According to DFT-r2SCAN, SrCa5Ag6 [No. 10] has an Ag 4d electron count per atom (filled states) of 9.9 and an occupied Ag 4d band center relative to the Fermi level of -5.03 eV.
According to r2SCAN+rVV10, C8H7CoNO5 [No. 2] has a C 2p electron count per atom (filled states) of 2.4, a normalized first moment of the occupied C 2p projected density of states about the VBM of -5.75 eV, an O 2p electron count per atom (filled states) of 4.8 and a normalized first moment of the occupied O 2p projected density of states about the VBM of -4.78 eV.
At the DFT-r2SCAN level, Sc2Co12As7 [P-6] shows an As 4p electron count per atom (filled states) of 3.8 and an occupied As 4p band center relative to the Fermi level of -5.24 eV.
According to r2SCAN+rVV10, C6H8N4O6S2 [No. 15] has a C 2p electron count per atom (filled states) of 2.8, a normalized first moment of the occupied C 2p projected density of states about the VBM of -5.23 eV, a H 1s electron count per atom (filled states) of 0.6, a normalized first moment of the occupied H 1s projected density of states about the VBM of -7.75 eV, an O 2p electron count per atom (filled states) of 4.9 and a normalized first moment of the occupied O 2p projected density of states about the VBM of -3.09 eV.